a free-standing (011) film of 8 cation layers cut from polar orthorhombic (Pca21) Hf0.5Zr0.5O2, polar axis c, Hf and Zr in alternate planes, with 1 HCl taken up on each face per 37 Å² cell
functional: r2SCAN+rVV10
remark: not checked against measurements; it may have no barrier to the lower form; only metastable
average M–Cl_2c bond length on the positive polar face: 2.72 angstrom
average q_Bader of Cl bound to 2 cations (P+ face): -0.73 e
average M–O_3c bond length on the positive polar face: 2.09 angstrom
average q_Bader of O bound to 3 cations (P+ face): -1.29 e
average bond length of OH coordinated to 1 cation on the positively polarized surface: 1.93 angstrom
mean Bader charge on OH bonded to 1 cation at the positive polar face: -0.63 e